First-principles data

Crystal	Symmetry	System	Functional	Result
rhombohedral In2Ga2AlAs5(11-20) slab	R3m	8.4 Å slab	PBE	average nearest-neighbor distance 2.510 Å; geometric slab thickness excluding atomic radii 7.184 Å; shortest interatomic distance d_min 2.459 Å
MnGa4	R-3m	Mo substituting for Mn, 1 in 6	PBE	DOS within ~0.4 eV of E_F 0.326 states/eV per atom; spin polarization near the Fermi level 5.56 %; total magnetization of the cell 0.853 Bohr magnetons; maximum site-projected spin moment 1.167 Bohr magnetons